Relaxed structures from a DFT study of Al(CH3)2Cl adsorbed on Al-terminated θ-CuAl2(001) precovered with 2.2 Me-amd per nm²

They can include metastable forms and reference structures, such as a clean host or a free molecule. Learned potentials proposed many of the starting structures, and made any amorphous part.

A slab (Al80C16Cu30H36N8), relaxed in rev-vdW-DF2 with the first 60 atoms held:
170
Lattice="13.5152 0 0 0 13.5152 0 0 0 27.5" pbc="T T F"
Al 2.275 0.068 6
Al 5.474 0.428 6
Al 13.447 2.275 6
Al 3.131 2.635 6
Al 7.681 2.771 6
Al 10.88 3.131 6
Al 5.338 4.978 6
Al 8.537 5.338 6
Al 13.087 5.474 6
Al 2.771 5.834 6
Al 10.744 7.681 6
Al 0.428 8.041 6
Al 4.978 8.177 6
Al 8.177 8.537 6
Al 2.635 10.384 6
Al 5.834 10.744 6
Al 10.384 10.88 6
Al 0.068 11.24 6
Al 8.041 13.087 6
Al 11.24 13.447 6
Cu 0 0 7.218
Cu 9.461 1.352 7.218
Cu 5.406 2.703 7.218
Cu 1.352 4.055 7.218
Cu 10.812 5.406 7.218
Cu 6.758 6.758 7.218
Cu 2.703 8.109 7.218
Cu 12.164 9.461 7.218
Cu 8.109 10.812 7.218
Cu 4.055 12.164 7.218
Al 3.987 0.924 8.435
Al 7.186 1.284 8.435
Al 11.736 1.419 8.435
Al 1.419 1.779 8.435
Al 9.393 3.627 8.435
Al 12.591 3.987 8.435
Al 3.627 4.122 8.435
Al 6.826 4.482 8.435
Al 1.284 6.33 8.435
Al 4.482 6.69 8.435
Al 9.033 6.826 8.435
Al 12.232 7.186 8.435
Al 6.69 9.033 8.435
Al 9.889 9.393 8.435
Al 0.924 9.529 8.435
Al 4.122 9.889 8.435
Al 12.096 11.736 8.435
Al 1.779 12.096 8.435
Al 6.33 12.232 8.435
Al 9.529 12.591 8.435
Cu 0 0 9.653
Cu 9.461 1.352 9.653
Cu 5.406 2.703 9.653
Cu 1.352 4.055 9.653
Cu 10.812 5.406 9.653
Cu 6.758 6.758 9.653
Cu 2.703 8.109 9.653
Cu 12.164 9.461 9.653
Cu 8.109 10.812 9.653
Cu 4.055 12.164 9.653
Al 2.262 0.108 10.791
Al 13.475 2.292 10.834
Al 3.128 2.649 10.796
Al 7.67 2.802 10.761
Al 10.932 3.139 10.806
Al 5.336 4.987 10.837
Al 8.517 5.33 10.78
Al 13.107 5.488 10.785
Al 2.796 5.835 10.809
Al 10.751 7.681 10.83
Al 0.454 8.032 10.831
Al 4.982 8.162 10.839
Al 8.213 8.536 10.804
Al 2.59 10.383 10.758
Al 5.823 10.726 10.757
Al 10.397 10.901 10.811
Al 0.077 11.225 10.767
Al 11.254 13.444 10.784
Al 7.982 13.127 10.859
Al 5.445 0.451 10.954
Cu 0.052 0.026 12.142
Cu 9.476 1.402 12.077
Cu 10.831 5.374 12.144
Cu 6.755 6.769 12.117
Cu 8.108 10.888 12.145
Cu 3.958 12.224 12.107
Cu 5.43 2.701 12.209
Cu 1.338 4.113 12.155
Cu 2.742 8.082 12.155
Cu 12.212 9.443 12.15
Al 12.432 7.085 12.94
Al 4.187 9.925 12.942
Al 3.591 1.076 13.037
Al 11.765 1.556 12.952
Al 9.104 3.755 12.961
Al 3.667 4.29 12.977
Al 6.682 9.097 13.037
Al 1.647 11.773 12.99
Al 9.671 12.61 13.011
Al 9.039 6.86 13.076
Al 9.884 9.356 13.077
Al 12.127 11.739 13.069
Al 6.185 12.175 13.134
Al 7.311 1.373 13.181
Al 12.644 4.11 13.315
Al 4.575 6.815 13.341
Al 1.082 1.984 13.447
Al 6.559 4.655 13.419
Al 1.498 6.306 13.375
Al 0.9 9.191 13.425
N 7.674 0.751 15.043
N 5.997 12.666 15.032
H 9.337 2.025 15.109
H 4.084 11.83 15.09
N 0.574 2.129 15.344
N 12.714 4.022 15.276
N 6.188 4.979 15.325
H 11.346 5.604 15.268
N 1.626 6.527 15.326
N 4.995 6.991 15.254
N 0.793 8.72 15.337
H 1.53 0.27 15.441
H 2.202 4.518 15.419
H 3.745 8.662 15.383
H 13.213 10.5 15.456
H 6.665 2.968 15.596
C 6.904 13.389 15.698
C 8.836 1.291 15.757
C 4.895 12.071 15.794
C 5.718 6.084 15.923
H 9.575 0.502 15.987
C 13.316 3.038 15.959
C 11.852 4.958 16
C 1.221 7.624 15.984
C 4.495 8.144 15.998
C 1.063 0.991 16.129
C 2.085 5.374 16.1
C 0.179 9.784 16.138
C 6.663 3.896 16.185
H 5.295 8.872 16.22
H 5.188 11.137 16.303
H 7.694 4.061 16.549
H 4.489 12.778 16.537
H 11.068 4.447 16.586
H 3.07 5.554 16.568
H 0.25 0.466 16.659
H 8.552 1.797 16.695
H 12.428 5.614 16.679
H 0.921 10.352 16.729
H 12.915 9.399 16.816
H 1.837 1.287 16.861
H 1.368 5.078 16.884
H 4.012 7.852 16.946
H 5.999 3.733 17.051
C 7.089 13.212 17.185
C 13.074 2.906 17.444
C 6.014 6.318 17.389
H 8.144 12.986 17.4
C 1.216 7.635 17.497
H 12.218 2.231 17.626
H 6.221 7.38 17.571
H 6.478 12.397 17.582
H 6.84 0.622 17.729
H 6.885 5.742 17.717
H 12.836 3.869 17.907
H 1.911 6.902 17.917
H 0.208 7.401 17.884
H 1.486 8.626 17.882
H 0.427 2.48 17.958
H 5.161 6.036 18.029

A slab (Al80C16Cu30H36N8), relaxed in rev-vdW-DF2 with the first 60 atoms held:
170
Lattice="13.5152 0 0 0 13.5152 0 0 0 27.5" pbc="T T F"
Al 2.275 0.068 6
Al 5.474 0.428 6
Al 13.447 2.275 6
Al 3.131 2.635 6
Al 7.681 2.771 6
Al 10.88 3.131 6
Al 5.338 4.978 6
Al 8.537 5.338 6
Al 13.087 5.474 6
Al 2.771 5.834 6
Al 10.744 7.681 6
Al 0.428 8.041 6
Al 4.978 8.177 6
Al 8.177 8.537 6
Al 2.635 10.384 6
Al 5.834 10.744 6
Al 10.384 10.88 6
Al 0.068 11.24 6
Al 8.041 13.087 6
Al 11.24 13.447 6
Cu 0 0 7.218
Cu 9.461 1.352 7.218
Cu 5.406 2.703 7.218
Cu 1.352 4.055 7.218
Cu 10.812 5.406 7.218
Cu 6.758 6.758 7.218
Cu 2.703 8.109 7.218
Cu 12.164 9.461 7.218
Cu 8.109 10.812 7.218
Cu 4.055 12.164 7.218
Al 3.987 0.924 8.435
Al 7.186 1.284 8.435
Al 11.736 1.419 8.435
Al 1.419 1.779 8.435
Al 9.393 3.627 8.435
Al 12.591 3.987 8.435
Al 3.627 4.122 8.435
Al 6.826 4.482 8.435
Al 1.284 6.33 8.435
Al 4.482 6.69 8.435
Al 9.033 6.826 8.435
Al 12.232 7.186 8.435
Al 6.69 9.033 8.435
Al 9.889 9.393 8.435
Al 0.924 9.529 8.435
Al 4.122 9.889 8.435
Al 12.096 11.736 8.435
Al 1.779 12.096 8.435
Al 6.33 12.232 8.435
Al 9.529 12.591 8.435
Cu 0 0 9.653
Cu 9.461 1.352 9.653
Cu 5.406 2.703 9.653
Cu 1.352 4.055 9.653
Cu 10.812 5.406 9.653
Cu 6.758 6.758 9.653
Cu 2.703 8.109 9.653
Cu 12.164 9.461 9.653
Cu 8.109 10.812 9.653
Cu 4.055 12.164 9.653
Al 10.908 3.112 10.731
Al 2.266 0.059 10.832
Al 5.527 0.433 10.763
Al 13.416 2.266 10.784
Al 3.111 2.639 10.828
Al 5.345 4.978 10.804
Al 13.095 5.466 10.835
Al 10.751 7.659 10.832
Al 0.425 7.995 10.771
Al 4.989 8.219 10.8
Al 8.208 8.527 10.783
Al 2.601 10.4 10.799
Al 0.038 11.246 10.847
Al 7.684 2.797 10.902
Al 8.537 5.312 10.886
Al 2.782 5.801 10.873
Al 5.857 10.778 10.884
Al 10.398 10.892 10.878
Al 8.083 13.083 10.856
Al 11.233 13.421 10.854
Cu 9.463 1.315 12.122
Cu 5.347 2.764 12.116
Cu 1.334 4.056 12.139
Cu 10.833 5.419 12.129
Cu 6.749 6.76 12.051
Cu 2.72 8.055 12.126
Cu 12.129 9.436 12.137
Cu 13.476 13.504 12.143
Cu 8.142 10.857 12.192
Cu 4.03 12.152 12.164
Al 0.976 9.586 12.933
Al 3.95 0.947 12.989
Al 1.43 1.746 13.027
Al 12.524 3.729 13.011
Al 4.492 6.539 13.023
Al 12.473 7.118 13.049
Al 9.774 9.084 13.043
Al 6.397 12.588 13.026
Al 9.681 3.523 13.12
Al 6.704 9.006 13.098
Al 4.19 9.842 13.08
Al 7.265 1.6 13.327
Al 8.902 6.546 13.324
Al 1.767 12.167 13.29
Al 9.665 12.552 13.253
Al 11.614 1.174 13.383
Al 3.499 4.001 13.424
Al 6.513 4.562 13.442
Al 1.479 6.221 13.373
Al 12.359 11.635 13.362
N 7.998 5.338 14.628
N 7.336 3.04 14.696
C 8.537 3.938 14.792
N 12.912 11.34 15.243
N 1.575 12.206 15.241
N 9.54 12.858 15.2
N 11.399 0.761 15.289
N 2.954 3.973 15.334
N 1.994 6.102 15.263
H 1.705 8.173 15.3
H 11.168 10.181 15.267
H 8.066 11.377 15.252
H 3.583 12.785 15.316
H 13.341 1.51 15.492
H 3.697 2.029 15.517
H 7.044 6.971 15.551
H 5.851 1.965 15.72
C 10.398 0.101 15.896
C 2.383 5.019 15.949
C 7.555 6.042 15.854
C 0.516 11.701 15.892
C 8.527 12.102 15.939
C 6.69 2.637 15.959
C 9.384 3.754 16.043
H 10.247 4.44 16.01
C 1.694 7.329 16.009
C 11.936 10.526 15.976
C 2.779 12.516 16.016
C 12.461 1.323 16.129
H 9.775 2.727 16.082
C 3.189 2.776 16.139
H 7.718 12.75 16.323
H 12.394 9.626 16.421
H 2.242 2.313 16.475
H 6.288 3.482 16.542
H 6.843 5.453 16.455
H 8.409 6.321 16.496
H 0.693 7.309 16.479
H 7.384 2.071 16.609
H 12.179 2.291 16.584
H 3.135 11.654 16.606
H 2.628 13.372 16.698
H 2.455 7.54 16.778
H 11.416 11.089 16.771
H 8.959 11.536 16.783
H 12.771 0.627 16.925
H 3.816 2.974 17.026
H 8.834 3.948 16.982
C 10.227 0.22 17.395
C 2.179 4.96 17.446
C 0.619 11.458 17.38
H 1.103 10.484 17.573
H 9.162 0.253 17.657
H 1.708 4.008 17.727
H 10.703 1.127 17.782
H 1.542 5.771 17.807
H 13.151 11.439 17.861
H 1.229 12.225 17.87
H 10.663 12.873 17.926
H 3.143 5.011 17.98

A slab (Al80C16Cu30H36N8), relaxed in rev-vdW-DF2 with the first 60 atoms held:
170
Lattice="13.5152 0 0 0 13.5152 0 0 0 27.5" pbc="T T F"
Al 2.275 0.068 6
Al 5.474 0.428 6
Al 13.447 2.275 6
Al 3.131 2.635 6
Al 7.681 2.771 6
Al 10.88 3.131 6
Al 5.338 4.978 6
Al 8.537 5.338 6
Al 13.087 5.474 6
Al 2.771 5.834 6
Al 10.744 7.681 6
Al 0.428 8.041 6
Al 4.978 8.177 6
Al 8.177 8.537 6
Al 2.635 10.384 6
Al 5.834 10.744 6
Al 10.384 10.88 6
Al 0.068 11.24 6
Al 8.041 13.087 6
Al 11.24 13.447 6
Cu 0 0 7.218
Cu 9.461 1.352 7.218
Cu 5.406 2.703 7.218
Cu 1.352 4.055 7.218
Cu 10.812 5.406 7.218
Cu 6.758 6.758 7.218
Cu 2.703 8.109 7.218
Cu 12.164 9.461 7.218
Cu 8.109 10.812 7.218
Cu 4.055 12.164 7.218
Al 3.987 0.924 8.435
Al 7.186 1.284 8.435
Al 11.736 1.419 8.435
Al 1.419 1.779 8.435
Al 9.393 3.627 8.435
Al 12.591 3.987 8.435
Al 3.627 4.122 8.435
Al 6.826 4.482 8.435
Al 1.284 6.33 8.435
Al 4.482 6.69 8.435
Al 9.033 6.826 8.435
Al 12.232 7.186 8.435
Al 6.69 9.033 8.435
Al 9.889 9.393 8.435
Al 0.924 9.529 8.435
Al 4.122 9.889 8.435
Al 12.096 11.736 8.435
Al 1.779 12.096 8.435
Al 6.33 12.232 8.435
Al 9.529 12.591 8.435
Cu 0 0 9.653
Cu 9.461 1.352 9.653
Cu 5.406 2.703 9.653
Cu 1.352 4.055 9.653
Cu 10.812 5.406 9.653
Cu 6.758 6.758 9.653
Cu 2.703 8.109 9.653
Cu 12.164 9.461 9.653
Cu 8.109 10.812 9.653
Cu 4.055 12.164 9.653
Al 5.822 10.693 10.739
Al 2.264 0.107 10.76
Al 3.136 2.643 10.827
Al 7.677 2.764 10.808
Al 10.955 3.106 10.756
Al 5.337 4.99 10.804
Al 8.532 5.31 10.807
Al 13.111 5.474 10.829
Al 2.815 5.834 10.781
Al 10.715 7.696 10.79
Al 0.444 8.048 10.839
Al 2.574 10.393 10.776
Al 10.398 10.903 10.778
Al 0.054 11.25 10.841
Al 11.251 13.428 10.781
Al 5.487 0.421 10.914
Al 13.486 2.278 10.855
Al 4.986 8.157 10.855
Al 8.166 8.548 10.861
Al 8.02 13.067 10.923
Cu 9.469 1.311 12.098
Cu 1.382 4.049 12.13
Cu 10.875 5.365 12.134
Cu 6.782 6.772 12.13
Cu 12.208 9.476 12.111
Cu 4.011 12.198 12.063
Cu 13.501 0.01 12.159
Cu 5.398 2.664 12.175
Cu 2.717 8.118 12.177
Cu 8.088 10.81 12.189
Al 4.23 9.895 12.929
Al 3.65 1.009 13.016
Al 11.741 1.562 12.982
Al 9.363 3.631 12.991
Al 3.729 4.401 13.014
Al 1.273 6.332 13.04
Al 12.297 7.183 13.021
Al 1.762 12.013 12.981
Al 9.862 12.482 13.005
Al 6.855 4.468 13.094
Al 9.103 6.859 13.057
Al 9.94 9.356 13.05
Al 7.243 1.264 13.152
Al 6.172 12.044 13.177
Al 12.678 4.066 13.32
Al 6.744 9 13.306
Al 0.9 9.485 13.305
Al 1.14 1.924 13.421
Al 4.664 6.919 13.426
Al 12.376 11.586 13.412
N 7.482 0.768 15.056
H 9.053 2.15 15.125
H 4.072 11.608 15.105
N 5.945 12.537 15.067
N 6.826 8.72 15.242
N 0.813 2.221 15.335
N 12.94 4.11 15.261
H 11.411 5.533 15.335
N 5.04 7.199 15.35
H 2.244 8.138 15.302
N 0.649 9.474 15.251
H 8.147 10.338 15.311
N 12.719 11.317 15.327
H 11.791 13.18 15.54
H 1.664 0.323 15.564
H 3.324 6.033 15.639
C 6.746 13.385 15.722
C 8.495 1.505 15.816
C 4.87 11.877 15.815
C 0.184 3.241 15.942
C 6.048 7.873 15.93
C 13.396 10.331 15.936
C 12.155 5.09 16.014
C 1.503 8.554 16
C 7.799 9.533 15.976
C 1.466 1.216 16.179
C 4.192 6.377 16.221
C 12.044 12.311 16.167
H 9.229 0.829 16.289
H 8.69 8.952 16.277
H 5.205 10.945 16.306
H 12.775 5.918 16.404
H 0.94 7.703 16.429
H 2.442 1.559 16.57
H 8.046 2.15 16.591
H 4.709 5.466 16.576
H 11.095 11.932 16.591
H 4.423 12.546 16.568
H 2.058 9.058 16.81
H 11.606 4.631 16.853
H 7.361 10.005 16.872
H 0.831 0.906 17.025
H 12.685 12.666 16.991
H 3.821 6.94 17.095
C 6.846 13.331 17.228
C 0.323 3.404 17.439
C 6.307 7.675 17.407
C 13.311 10.201 17.44
H 7.901 13.264 17.529
H 6.317 12.47 17.646
H 6.442 0.735 17.683
H 0.238 4.457 17.73
H 6.08 6.647 17.711
H 7.352 7.882 17.659
H 1.291 3.03 17.789
H 13.459 9.163 17.756
H 12.336 10.536 17.811
H 0.569 10.814 17.937
H 13.051 2.848 17.977
H 5.675 8.345 18.015

A slab (Al80C16Cu30H36N8), relaxed in rev-vdW-DF2 with the first 60 atoms held:
170
Lattice="13.5152 0 0 0 13.5152 0 0 0 27.5" pbc="T T F"
Al 2.275 0.068 6
Al 5.474 0.428 6
Al 13.447 2.275 6
Al 3.131 2.635 6
Al 7.681 2.771 6
Al 10.88 3.131 6
Al 5.338 4.978 6
Al 8.537 5.338 6
Al 13.087 5.474 6
Al 2.771 5.834 6
Al 10.744 7.681 6
Al 0.428 8.041 6
Al 4.978 8.177 6
Al 8.177 8.537 6
Al 2.635 10.384 6
Al 5.834 10.744 6
Al 10.384 10.88 6
Al 0.068 11.24 6
Al 8.041 13.087 6
Al 11.24 13.447 6
Cu 0 0 7.218
Cu 9.461 1.352 7.218
Cu 5.406 2.703 7.218
Cu 1.352 4.055 7.218
Cu 10.812 5.406 7.218
Cu 6.758 6.758 7.218
Cu 2.703 8.109 7.218
Cu 12.164 9.461 7.218
Cu 8.109 10.812 7.218
Cu 4.055 12.164 7.218
Al 3.987 0.924 8.435
Al 7.186 1.284 8.435
Al 11.736 1.419 8.435
Al 1.419 1.779 8.435
Al 9.393 3.627 8.435
Al 12.591 3.987 8.435
Al 3.627 4.122 8.435
Al 6.826 4.482 8.435
Al 1.284 6.33 8.435
Al 4.482 6.69 8.435
Al 9.033 6.826 8.435
Al 12.232 7.186 8.435
Al 6.69 9.033 8.435
Al 9.889 9.393 8.435
Al 0.924 9.529 8.435
Al 4.122 9.889 8.435
Al 12.096 11.736 8.435
Al 1.779 12.096 8.435
Al 6.33 12.232 8.435
Al 9.529 12.591 8.435
Cu 0 0 9.653
Cu 9.461 1.352 9.653
Cu 5.406 2.703 9.653
Cu 1.352 4.055 9.653
Cu 10.812 5.406 9.653
Cu 6.758 6.758 9.653
Cu 2.703 8.109 9.653
Cu 12.164 9.461 9.653
Cu 8.109 10.812 9.653
Cu 4.055 12.164 9.653
Al 2.254 0.053 10.831
Al 5.509 0.413 10.79
Al 13.406 2.272 10.782
Al 3.103 2.629 10.827
Al 7.686 2.799 10.803
Al 10.887 3.114 10.8
Al 5.29 4.994 10.781
Al 13.083 5.456 10.835
Al 10.731 7.671 10.841
Al 0.43 7.989 10.767
Al 5.002 8.178 10.789
Al 8.189 8.542 10.841
Al 2.619 10.382 10.825
Al 5.841 10.708 10.785
Al 10.407 10.911 10.807
Al 0.065 11.241 10.826
Al 8.55 5.35 10.854
Al 2.754 5.819 10.863
Al 8.078 13.068 10.885
Al 11.237 13.426 10.863
Cu 9.471 1.305 12.128
Cu 5.34 2.73 12.137
Cu 1.33 4.059 12.125
Cu 6.803 6.76 12.102
Cu 2.728 8.068 12.131
Cu 12.194 9.437 12.104
Cu 13.477 13.494 12.139
Cu 10.801 5.419 12.172
Cu 8.121 10.819 12.181
Cu 3.997 12.113 12.158
Al 3.869 0.93 12.976
Al 9.315 3.593 13.048
Al 12.509 3.74 13.023
Al 4.522 6.58 13.015
Al 12.503 7.098 13.031
Al 9.913 9.309 13
Al 0.998 9.579 12.956
Al 4.419 9.768 12.999
Al 6.307 12.297 13.035
Al 7.149 1.279 13.077
Al 1.373 1.777 13.064
Al 6.81 4.469 13.083
Al 9.711 12.523 13.216
Al 3.547 4.064 13.307
Al 9.013 6.787 13.298
Al 1.752 12.169 13.295
Al 11.632 1.207 13.372
Al 1.523 6.198 13.4
Al 6.958 8.864 13.418
Al 12.389 11.608 13.367
N 3.282 4.038 15.247
N 8.754 6.721 15.235
H 8.207 11.275 15.221
N 1.571 12.233 15.246
N 9.56 12.855 15.155
N 11.366 0.823 15.274
H 4.696 2.498 15.312
H 10.405 5.441 15.288
N 1.958 5.97 15.302
N 7.212 8.488 15.34
H 11.164 10.209 15.328
N 12.907 11.37 15.267
H 3.585 12.792 15.31
H 1.186 7.909 15.457
H 13.267 1.651 15.556
H 6.024 10.189 15.614
C 10.351 0.165 15.853
C 2.592 4.964 15.925
C 7.912 7.5 15.925
C 0.505 11.758 15.909
C 8.563 12.075 15.885
C 4.036 3.038 16.007
C 9.618 5.795 15.971
C 11.925 10.591 16.028
C 2.767 12.582 16.015
C 12.358 1.454 16.148
C 1.442 7.07 16.123
C 6.387 9.336 16.207
H 7.683 12.68 16.175
H 9.07 4.903 16.328
H 3.377 2.291 16.484
H 12.022 2.428 16.549
H 12.382 9.716 16.523
H 5.489 8.811 16.581
H 2.618 13.488 16.629
H 0.519 6.8 16.668
H 3.102 11.759 16.671
H 4.675 3.495 16.782
H 10.115 6.279 16.828
H 2.192 7.436 16.845
H 11.395 11.191 16.788
H 8.981 11.597 16.79
H 12.643 0.798 16.988
H 6.952 9.732 17.068
C 10.083 0.365 17.329
C 2.559 4.893 17.434
C 7.754 7.273 17.412
C 0.593 11.592 17.409
H 9.004 0.342 17.528
H 10.475 1.327 17.675
H 7.999 6.243 17.688
H 6.726 7.478 17.733
H 1.082 10.634 17.662
H 2.571 3.853 17.78
H 1.666 5.379 17.84
H 3.441 5.394 17.87
H 13.119 11.591 17.878
H 1.189 12.392 17.864
H 10.544 13.089 17.945
H 8.417 7.942 17.988

A slab (Al81C18ClCu30H42N8), relaxed in rev-vdW-DF2 with the first 60 atoms held:
180
Lattice="13.5152 0 0 0 13.5152 0 0 0 27.5" pbc="T T F"
Al 2.275 0.068 6
Al 5.474 0.428 6
Al 13.447 2.275 6
Al 3.131 2.635 6
Al 7.681 2.771 6
Al 10.88 3.131 6
Al 5.338 4.978 6
Al 8.537 5.338 6
Al 13.087 5.474 6
Al 2.771 5.834 6
Al 10.744 7.681 6
Al 0.428 8.041 6
Al 4.978 8.177 6
Al 8.177 8.537 6
Al 2.635 10.384 6
Al 5.834 10.744 6
Al 10.384 10.88 6
Al 0.068 11.24 6
Al 8.041 13.087 6
Al 11.24 13.447 6
Cu 0 0 7.218
Cu 9.461 1.352 7.218
Cu 5.406 2.703 7.218
Cu 1.352 4.055 7.218
Cu 10.812 5.406 7.218
Cu 6.758 6.758 7.218
Cu 2.703 8.109 7.218
Cu 12.164 9.461 7.218
Cu 8.109 10.812 7.218
Cu 4.055 12.164 7.218
Al 3.987 0.924 8.435
Al 7.186 1.284 8.435
Al 11.736 1.419 8.435
Al 1.419 1.779 8.435
Al 9.393 3.627 8.435
Al 12.591 3.987 8.435
Al 3.627 4.122 8.435
Al 6.826 4.482 8.435
Al 1.284 6.33 8.435
Al 4.482 6.69 8.435
Al 9.033 6.826 8.435
Al 12.232 7.186 8.435
Al 6.69 9.033 8.435
Al 9.889 9.393 8.435
Al 0.924 9.529 8.435
Al 4.122 9.889 8.435
Al 12.096 11.736 8.435
Al 1.779 12.096 8.435
Al 6.33 12.232 8.435
Al 9.529 12.591 8.435
Cu 0 0 9.653
Cu 9.461 1.352 9.653
Cu 5.406 2.703 9.653
Cu 1.352 4.055 9.653
Cu 10.812 5.406 9.653
Cu 6.758 6.758 9.653
Cu 2.703 8.109 9.653
Cu 12.164 9.461 9.653
Cu 8.109 10.812 9.653
Cu 4.055 12.164 9.653
Al 2.812 5.832 10.729
Al 2.255 0.065 10.797
Al 13.457 2.232 10.846
Al 3.103 2.612 10.783
Al 7.683 2.792 10.774
Al 10.921 3.092 10.776
Al 5.312 5.006 10.759
Al 8.532 5.344 10.835
Al 13.104 5.475 10.8
Al 10.713 7.708 10.754
Al 4.96 8.18 10.836
Al 8.2 8.538 10.758
Al 2.627 10.387 10.825
Al 5.808 10.717 10.751
Al 10.41 10.861 10.825
Al 0.069 11.223 10.834
Al 11.224 13.413 10.796
Al 5.452 0.433 10.948
Al 0.447 8.04 10.853
Al 7.987 13.088 10.882
Cu 5.306 2.747 12.107
Cu 1.365 3.961 12.145
Cu 10.777 5.402 12.106
Cu 6.749 6.777 12.134
Cu 2.714 8.134 12.147
Cu 12.199 9.433 12.133
Cu 8.172 10.78 12.115
Cu 9.435 1.323 12.157
Cu 4.061 12.168 12.182
Cu 13.43 13.457 12.167
Al 12.504 3.846 12.945
Al 6.571 9.11 12.895
Al 3.585 1.059 13.019
Al 3.702 4.471 12.985
Al 6.869 4.477 12.981
Al 1.33 6.261 12.983
Al 9.123 7.12 12.975
Al 12.267 7.118 12.986
Al 1.721 11.957 12.998
Al 9.717 12.517 12.961
Al 7.103 1.419 13.117
Al 9.352 3.621 13.061
Al 6.343 12.088 13.153
Al 11.661 1.284 13.32
Al 0.914 9.456 13.272
Al 4.023 9.94 13.322
Al 4.553 7.023 13.422
Al 10.073 9.611 13.42
Al 12.209 11.598 13.376
Al 1.008 1.78 13.467
N 6.708 1.198 15.021
H 5.824 3.089 15.104
N 6.775 12.386 15.06
H 9.692 1.067 15.237
H 6.947 10.307 15.22
N 11.762 1.347 15.279
N 4.754 7.56 15.297
N 3.934 9.756 15.264
N 12.186 11.316 15.314
N 0.544 1.803 15.383
H 6.038 5.912 15.408
Al 0.143 6.513 15.437
N 10.386 9.81 15.351
H 3.475 11.794 15.353
H 0.201 12.737 15.412
H 2.573 2.267 15.619
H 8.692 8.595 15.564
C 6.835 0.047 15.693
Cl 0.627 8.758 15.736
C 6.344 2.397 15.785
H 11.027 6.273 15.799
C 7.133 11.199 15.835
H 1.962 4.677 15.906
C 4.305 8.656 15.934
C 10.487 1.201 15.986
C 12.867 1.634 15.981
C 11.369 10.484 15.974
C 3.534 10.933 16.035
H 2.623 6.306 16.133
C 5.453 6.544 16.096
H 8.202 11.204 16.099
C 13.2 12.037 16.083
C 1.712 2.002 16.25
H 7.225 2.927 16.19
C 9.532 8.948 16.179
C 1.735 5.679 16.295
C 11.952 5.976 16.314
H 11.946 4.871 16.359
H 10.066 8.053 16.537
H 2.543 10.801 16.503
H 0.444 11.353 16.499
H 10.48 0.31 16.642
H 10.229 2.091 16.586
H 5.646 2.163 16.604
H 4.76 5.883 16.646
H 1.981 1.073 16.788
H 6.165 6.996 16.806
H 6.532 11.103 16.755
H 4.263 11.183 16.826
H 12.758 12.619 16.908
H 1.57 2.808 16.984
H 9.118 9.477 17.054
C 7.082 0.069 17.184
H 1.554 5.603 17.384
H 11.918 6.35 17.354
C 4.232 8.658 17.443
H 7.926 12.924 17.431
H 7.319 1.074 17.543
C 12.794 1.798 17.482
C 11.527 10.297 17.465
H 12.926 2.861 17.746
H 11.413 9.238 17.73
H 6.207 13.21 17.742
H 4.178 7.639 17.84
H 3.339 9.201 17.778
H 12.503 10.627 17.825
H 11.841 1.463 17.897
H 5.112 9.152 17.89
H 0.085 1.241 17.978
H 10.749 10.858 18.012
